Computed values

Compound	System	Functional	Remark	Result
aqueous cleavage of the Si-H bond of Si(OH)-H on an edge of a ten-atom cage cut from silicon and capped with H, as on a (100) face (a cluster model of silicon) by F⁻	3 extra explicit H2O, [etchant] = 1 M, associative pathway	PBE0-D3(BJ)/SMD//B3LYP-D4	this method missed its lab check; the change with temperature is unreliable	decadic logarithm of the Eyring–Polanyi rate per bond in s⁻¹ at 80 °C with etchant at 1 mol dm⁻³ -0.8
aqueous Si–C bond cleavage by H2O, assisted by NH3, in the low-k organosilicate model cluster Si(OSiH3)3-CH3	3 extra explicit H2O, [etchant] = 1 M, associative pathway	LC-ωPBE-D3(BJ)/SMD//B3LYP-D4	this method missed its lab check; the change with temperature is unreliable	decadic logarithm of the Eyring–Polanyi rate per bond in s⁻¹ at 80 °C with etchant at 1 mol dm⁻³ -14.8
water-induced splitting of the Si–N linkage of Si(NH2)2F-N(SiH3)2 (a molecular model of silicon nitride) in aqueous media	microsolvated by 3 additional waters, in pure water, associative channel	ωB97M-V/C-PCM//B3LYP-D4	this method missed its lab check; the change with temperature is unreliable; probably overstates the barrier, as another protonated group would leave first; ωB97M-V's Si-N barriers are far below those from measured etch rates	per-bond log10 TST rate (rate in s⁻¹) in water alone at T = 80 °C 0.2; per-bond log10 TST rate (rate in s⁻¹) in water alone at T = 160 °C 0.4
the aqueous cleavage of the Si-N bond of Si(NH2)2F-NHSiH3 (a cluster model of silicon nitride) by F⁻	no further explicit waters, etchant at 1 mol/L, associative path	LC-ωPBE-D3(BJ)/SMD//B3LYP-D4	this method missed its lab check; the change with temperature is unreliable; with so few waters the separated reactants lie too high, so the etchant seems too reactive; ωB97M-V's Si-N barriers are far below those from measured etch rates	decadic logarithm of the Eyring–Polanyi rate per bond in s⁻¹ at 80 °C with etchant at 1 mol dm⁻³ -7.2
the aqueous cleavage of the Si-O bond of Si(OH)F2-OSiH3 (a cluster model of SiO2) by two HF	3 further explicit waters, etchant at 1 mol/L, its parts already together, associative path	LC-ωPBE-D3(BJ)/SMD//B3LYP-D4	this method missed its lab check; the change with temperature is unreliable	log₁₀(k_TST/s⁻¹) per bond (80 °C, [preassociated etchant] = 1 M) 5.4
the aqueous cleavage of the Si-Si bond of Si(OH)F2-SiH3 (a cluster model of silicon) by HF	3 further explicit waters, etchant at 1 mol/L, associative path	DLPNO-CCSD(T)/CBS//B3LYP-D4 plus ωB97M-V/SMD solvation	this method missed its lab check; the change with temperature is unreliable	decadic logarithm of the Eyring–Polanyi rate per bond in s⁻¹ at 80 °C with etchant at 1 mol dm⁻³ -4.3
the aqueous cleavage of the Si-O bond of Si(OPO(OH)2)(OSiH3)2-OSiH3 (a cluster model of SiO2) by HF	3 further explicit waters, etchant at 1 mol/L, associative path	r2SCAN-D4/SMD//B3LYP-D4	this method missed its lab check; the change with temperature is unreliable	decadic logarithm of the Eyring–Polanyi rate per bond in s⁻¹ at 80 °C with etchant at 1 mol dm⁻³ 8.0
aqueous cleavage of the Si-O bond of Si(OH)-O at a corner of the prism Si6O9, on the edge between its two triangles, whose other corners bear H (a cluster model of SiO2) by water	microsolvated by 3 additional waters, in pure water, associative channel	r2SCAN-D4/SMD//B3LYP-D4	this method missed its lab check; the change with temperature is unreliable	per-bond log10 TST rate (rate in s⁻¹) in water alone at T = 80 °C -1.1; per-bond log10 TST rate (rate in s⁻¹) in water alone at T = 160 °C -0.2
cleavage of the Ge-H bond in Ge(GeH3)2(OH)-H (Ge cluster model) by aqueous OH⁻	3 extra explicit H2O, [etchant] = 1 M, associative pathway	PBE0-D3(BJ)/SMD//B3LYP-D4	this method missed its lab check; the change with temperature is unreliable; rough, as its top isn't a saddle; ωB97M-V's barriers for Ge and SiGe are far above those from measured etch rates	decadic logarithm of the Eyring–Polanyi rate per bond in s⁻¹ at 80 °C with etchant at 1 mol dm⁻³ -3.5
the aqueous cleavage of the Si-N bond of Si(NH2)2(OH)-NHSiH3 (a cluster model of silicon nitride) by water (helped by NH4⁺)	3 further explicit waters, etchant at 1 mol/L, associative path	LC-ωPBE-D3(BJ)/SMD//B3LYP-D4	this method missed its lab check; the change with temperature is unreliable; ωB97M-V's Si-N barriers are far below those from measured etch rates	decadic logarithm of the Eyring–Polanyi rate per bond in s⁻¹ at 80 °C with etchant at 1 mol dm⁻³ 4.9
aqueous-phase Si–Si bond scission by water (aided by HF) in the Si(OH)3-SiH3 cluster model of Si	3 extra explicit H2O, [etchant] = 1 M, associative pathway	DLPNO-CCSD(T)/CBS//B3LYP-D4 plus ωB97M-V/SMD solvation	this method missed its lab check; the change with temperature is unreliable	decadic logarithm of the Eyring–Polanyi rate per bond in s⁻¹ at 80 °C with etchant at 1 mol dm⁻³ -6.5
cleavage of the Ge–H bond in the germanium cluster model Ge(GeH3)3–H by HF in aqueous solution	1 M etchant, +3 explicit H2O, direct reaction, no adduct formed	ωB97M-V/C-PCM//B3LYP-D4	this method missed its lab check; the change with temperature is unreliable; ωB97M-V's barriers for Ge and SiGe are far above those from measured etch rates	decadic logarithm of the Eyring–Polanyi rate per bond in s⁻¹ at 80 °C with etchant at 1 mol dm⁻³ -14.0
the aqueous cleavage of the Si-N bond of Si(NH2)-NH at a corner of the cage Si4(NH)6, whose other corners bear H (a cluster model of silicon nitride) by HF with H3O⁺	3 further explicit waters, etchant at 1 mol/L, its parts already together, direct path with no adduct	ωB97M-V/C-PCM//B3LYP-D4	this method missed its lab check; the change with temperature is unreliable; ωB97M-V's Si-N barriers are far below those from measured etch rates	log₁₀(k_TST/s⁻¹) per bond (80 °C, [preassociated etchant] = 1 M) 9.9
neutral aqueous hydrolysis of Si(OH)3–OSi(OH)3 (a cluster mimicking SiO2) at the Si–O bond	microsolvated by 2 additional waters, in pure water, associative channel	PBE0-D3(BJ)/SMD//B3LYP-D4	this method missed its lab check; the change with temperature is unreliable	per-bond log10 TST rate (rate in s⁻¹) in water alone at T = 80 °C -1.3; per-bond log10 TST rate (rate in s⁻¹) in water alone at T = 160 °C -0.7
the aqueous cleavage of the Hf-O bond of HfF3-OSi(OH)3 (a cluster model of a silicate of Hf) by acid hydrolysis with H3O⁺	3 further explicit waters, etchant at 1 mol/L, hydrolysis	ωB97M-V/C-PCM//B3LYP-D4	this method missed its lab check; the change with temperature is unreliable; the metal has fewer neighbors than in many solids, so may react far more easily than its film; the metal may hold too few waters; ωB97M-V's barriers on metals are below measured ones; forms with a further bridge, which can be much lower, were left out	decadic logarithm of the Eyring–Polanyi rate per bond in s⁻¹ at 80 °C with etchant at 1 mol dm⁻³ 8.1; decadic logarithm of the Eyring–Polanyi rate per bond in s⁻¹ at 160 °C with etchant at 1 mol dm⁻³ 8.9
the aqueous cleavage of the Si-O bond of Si(OH)2F-OSi(OH)3 (a cluster model of SiO2) by OH⁻	2 further explicit waters, etchant at 1 mol/L, associative path	DLPNO-CCSD(T)/CBS//B3LYP-D4 plus ωB97M-V/SMD solvation	this method missed its lab check; the change with temperature is unreliable	decadic logarithm of the Eyring–Polanyi rate per bond in s⁻¹ at 80 °C with etchant at 1 mol dm⁻³ 6.5
Si(CH3)3–CH3 + HF2⁻(aq) (Si–C cleavage, low-k SiCOH cluster model)	1 M etchant, +3 explicit H2O, direct reaction, no adduct formed	ωB97M-V/C-PCM//B3LYP-D4	this method missed its lab check; the change with temperature is unreliable; B3LYP-D4 and ωB97M-V disagree, so the saddle may be misplaced	decadic logarithm of the Eyring–Polanyi rate per bond in s⁻¹ at 80 °C with etchant at 1 mol dm⁻³ -15.9
aqueous-phase scission of the indium–oxygen bond in In(OH)2(H2O)-OIn(OH)2(H2O) (a molecular model for In2O3) by HF	3 additional explicit waters, etchant concentration 1 mol/L, via initial coordination of the entering group to the metal	PBE0-D3(BJ)/SMD//B3LYP-D4	this method missed its lab check; the change with temperature is unreliable; the metal has fewer neighbors than in many solids, so may react far more easily than its film; the metal may hold too few waters; ωB97M-V's barriers on metals are below measured ones; forms with a further bridge, which can be much lower, were left out	decadic logarithm of the Eyring–Polanyi rate per bond in s⁻¹ at 80 °C with etchant at 1 mol dm⁻³ 5.9
aqueous-phase hydrolysis of the Si-O linkage by H3O⁺ in the Si(OSiH3)F2-OSiH3 cluster representing SiO2	3 extra explicit H2O, [etchant] = 1 M, associative pathway	PBE0-D3(BJ)/SMD//B3LYP-D4	this method missed its lab check; the change with temperature is unreliable; probably too high, as the hydronium must stay beside the bond	decadic logarithm of the Eyring–Polanyi rate per bond in s⁻¹ at 80 °C with etchant at 1 mol dm⁻³ -0.9; decadic logarithm of the Eyring–Polanyi rate per bond in s⁻¹ at 160 °C with etchant at 1 mol dm⁻³ -0.4
the aqueous cleavage of the Ge-Si bond of GeH(OH)2-SiH3 (a cluster model of SiGe) by OH⁻	3 further explicit waters, etchant at 1 mol/L, associative path	PBE0-D3(BJ)/SMD//B3LYP-D4	this method missed its lab check; the change with temperature is unreliable; ωB97M-V's barriers for Ge and SiGe are far above those from measured etch rates	decadic logarithm of the Eyring–Polanyi rate per bond in s⁻¹ at 80 °C with etchant at 1 mol dm⁻³ -0.6
the aqueous cleavage of the Mo-O bond of MoO2(OH)-OMoO2OH (a cluster model of MoO3) by HO2⁻ (keeping its O-O bond)	3 further explicit waters, etchant at 1 mol/L, a path on which the metal first binds the new group	LC-ωPBE-D3(BJ)/SMD//B3LYP-D4	this method missed its lab check; the change with temperature is unreliable; the vibrations don't confirm a saddle; the metal has fewer neighbors than in many solids, so may react far more easily than its film; the metal may hold too few waters; ωB97M-V's barriers on metals are below measured ones; forms with a further bridge, which can be much lower, were left out	decadic logarithm of the Eyring–Polanyi rate per bond in s⁻¹ at 80 °C with etchant at 1 mol dm⁻³ 5.0
aqueous-phase scission of the zirconium–oxygen bond in Zr(OH)3-OZr(OH)3 (a molecular model for ZrO2) by HF	3 additional explicit waters, etchant concentration 1 mol/L, via initial coordination of the entering group to the metal	r2SCAN-D4/SMD//B3LYP-D4	this method missed its lab check; the change with temperature is unreliable; the metal has fewer neighbors than in many solids, so may react far more easily than its film; the metal may hold too few waters; ωB97M-V's barriers on metals are below measured ones; forms with a further bridge, which can be much lower, were left out	decadic logarithm of the Eyring–Polanyi rate per bond in s⁻¹ at 80 °C with etchant at 1 mol dm⁻³ 5.6
HF2⁻-mediated Y–O bond scission in the Y2O3 model cluster YCl2(H2O)-OY(OH)2(H2O) in water	3 additional explicit waters, etchant concentration 1 mol/L, via initial coordination of the entering group to the metal	r2SCAN-D4/SMD//B3LYP-D4	this method missed its lab check; the change with temperature is unreliable; the metal has fewer neighbors than in many solids, so may react far more easily than its film; the metal may hold too few waters; ωB97M-V's barriers on metals are below measured ones; forms with a further bridge, which can be much lower, were left out	decadic logarithm of the Eyring–Polanyi rate per bond in s⁻¹ at 80 °C with etchant at 1 mol dm⁻³ 6.0
aqueous oxidation of the Si-H bond of SiH(SiH3)2-H (a cluster model of silicon) by H2O2 with NH3	3 additional explicit water molecules, 1 M preassociated etchant, stepwise oxidation	r2SCAN-D4/SMD//B3LYP-D4	this method missed its lab check; the change with temperature is unreliable	log₁₀(k_TST/s⁻¹) per bond (80 °C, [preassociated etchant] = 1 M) 1.6